Simulation summary

Within HSE06 hybrid DFT, NdSb2O4Cl (space group P4/mmm) (remark: doubtful) is found to have a calculated energy gap of 1.50 eV.
Within DFT (PBEsol), AgZn2InSe4 (space group Pm) (on the lattice of AgZn2GaSe4) is found to have a calculated energy gap of 0.00 eV.
Within HSE06 hybrid DFT, Al2SnS4 (space group Cmcm) is found to have a calculated energy gap of 0.55 eV.
Within HSE06 hybrid DFT, BeSb2 (space group P21/c) (at 5 GPa) is found to have a calculated energy gap of 0.93 eV.
In the lab, V3Pd (Pm-3n) shows a band gap of 0 eV (A15, a metal, no gap). A15 V3Pd (space group Pm-3n) was studied in r2SCAN+SOC, where its calculated energy gap equals 0.00 eV.
Experiment gives unstrained BN (hexagonal, P63/mmc) a band gap of 6.4 eV (approximate). h-boron nitride (+1.5% axial strain in the [1-100] direction) was studied in DFT-LDA, where its calculated energy gap equals 3.34 eV.
Mn4AlC2As (space group P-6m2) (no spin) was studied in HSE03, where its calculated energy gap equals 0.00 eV.
NpB2C (space group R-3m) was studied in HISS, where its calculated energy gap equals 0.00 eV.
Nb8Re (space group I4/mmm) was studied in HSE06 hybrid DFT, where its calculated energy gap equals 0.00 eV.
Within DFT (PBEsol), YCuSTe (space group R-3m) is found to have a calculated energy gap of 1.03 eV.
Ta2MoO8 (space group Cmm2) (at 10 GPa) was studied in HSE06@PBE, where its calculated energy gap equals 3.08 eV.
Within r2SCAN0, SrGeS2O8 (space group R-3m) is found to have a calculated energy gap of 6.16 eV.